First-principles data

compound & system & theory & remark & result \\
\hline
t-ZrO2 (110) slab in vacuum (P42/nmc, 4 cation layers) & indexed with a = 3.6 Å, b = 3.6 Å, c = 5.2 Å, coverage of 2 H2O per 26 Å² on each surface & LDA on r²SCAN+rVV10 geometries & not checked against measurements & relative energy (references: bulk monoclinic P21/c and free H2O, 0 K) -204.8 meV per cation; energy of the uncleaved crystal above the bulk monoclinic phase (space group P21/c) 54.7 meV per cation \\
m-Hf0.5Zr0.5O2 (111) slab in vacuum (P21/c, 5 cation layers) & Hf and Zr on alternating planes, each surface covered with 6 H2O per 49 Å² cell & r²SCAN on r²SCAN+rVV10 geometries & not checked against measurements & relative energy (references: bulk monoclinic P21/c and free H2O, 0 K) -193.3 meV per cation \\